Simulation summary

r2SCAN+rVV10 gives a-Zn0.72Ge0.28O1.28 (remark: a learned potential made the glass) a phonon heat capacity C_v(500 K) in the harmonic approximation of 0.580 J/g·K and a phonon heat capacity C_v(600 K) in the harmonic approximation of 0.598 J/g·K.
r2SCAN+rVV10 predicts that a-Ti0.61Hf0.31Pb0.08O1.92 (remark: a learned potential made the glass) has a phonon heat capacity C_v(500 K) in the harmonic approximation of 0.489 J/g·K and a phonon heat capacity C_v(600 K) in the harmonic approximation of 0.506 J/g·K.
r2SCAN+rVV10 predicts that amorphous boron-carbon-hydrogen (25 at.% B, 61 at.% C and 14 at.% H, density 2.478 g/cm³) (remark: a learned potential made the glass) has a phonon heat capacity C_v(500 K) in the harmonic approximation of 1.49 J/g·K and a phonon heat capacity C_v(600 K) in the harmonic approximation of 1.68 J/g·K.
r2SCAN+rVV10 predicts that amorphous aluminum lanthanum magnesium oxynitride (La/(Al+La+Mg) = 0.33, Mg/(Al+La+Mg) = 0.07, N/(N+O) = 0.21) (remark: a learned potential made the glass) has a phonon heat capacity C_v(100 K) in the harmonic approximation of 0.189 J/g·K, a phonon heat capacity C_v(150 K) in the harmonic approximation of 0.291 J/g·K, a phonon heat capacity C_v(200 K) in the harmonic approximation of 0.375 J/g·K, a phonon heat capacity C_v(250 K) in the harmonic approximation of 0.441 J/g·K, a phonon heat capacity C_v(300 K) in the harmonic approximation of 0.491 J/g·K and a phonon heat capacity C_v(400 K) in the harmonic approximation of 0.558 J/g·K.
r2SCAN+rVV10 gives amorphous lanthanum zirconium oxynitride (Zr/(La+Zr) = 0.5, N/(N+O) = 0.3) (remark: a learned potential made the glass) a phonon heat capacity C_v(500 K) in the harmonic approximation of 0.417 J/g·K and a phonon heat capacity C_v(600 K) in the harmonic approximation of 0.428 J/g·K.
r2SCAN+rVV10 predicts that amorphous (Al2O3)0.64(P2O5)0.25(B2O3)0.11 (remark: a learned potential made the glass) has a phonon heat capacity C_v(100 K) in the harmonic approximation of 0.251 J/g·K, a phonon heat capacity C_v(150 K) in the harmonic approximation of 0.412 J/g·K, a phonon heat capacity C_v(200 K) in the harmonic approximation of 0.553 J/g·K, a phonon heat capacity C_v(250 K) in the harmonic approximation of 0.671 J/g·K, a phonon heat capacity C_v(300 K) in the harmonic approximation of 0.768 J/g·K and a phonon heat capacity C_v(400 K) in the harmonic approximation of 0.911 J/g·K.
r2SCAN+rVV10 gives amorphous aluminum silicon zirconium boron oxynitride (Si/(Al+Si+Zr+B) = 0.38, Zr/(Al+Si+Zr+B) = 0.1, B/(Al+Si+Zr+B) = 0.09, N/(N+O) = 0.16) (remark: a learned potential made the glass) a phonon heat capacity C_v(500 K) in the harmonic approximation of 0.909 J/g·K and a phonon heat capacity C_v(600 K) in the harmonic approximation of 0.965 J/g·K.
r2SCAN+rVV10 predicts that a-Si0.74Zr0.16B0.1O1.95 (remark: a learned potential made the glass) has a phonon heat capacity C_v(500 K) in the harmonic approximation of 0.860 J/g·K and a phonon heat capacity C_v(600 K) in the harmonic approximation of 0.915 J/g·K.